A Hf_Y center in YRh₂GaSi in P4/nmm, No. 129 (substitution level 1/8) was studied in DFT-r2SCAN (remark: doubtful), where its substitution energy equals 1.01 eV.

A Cl_F center (site 1 of 4) in MgAu₂F₈ in P2₁/c, No. 14 (substitution level 1/32) was studied in TM, where its calculated widest gap in the density of states around E_F equals 2.005 eV and its calculated energy of the lowest unoccupied state relative to the highest occupied state equals 2.005 eV.